Computed values

P substituting for Al at the Σ3 (112)[1-10] symmetric tilt grain boundary in CsCl-type NiAl, most stable site, one solute atom per 0.80 nm² / r2SCAN / smallest P-Ni spacing around the P solute 2.26 Å / smallest P-Al spacing around the P solute 2.58 Å / Bader charge on the P solute atom -0.76 e / volume of the Voronoi polyhedron around the P solute 11.0 Å^3